Task: estimate the DFT-r2SCAN result for the (110) surface of BeP2O6 (beryllium polyphosphate) in C222_1 (top layer O, then O, P, O and BePO).
Answer: γ_surf 0.68 J m⁻²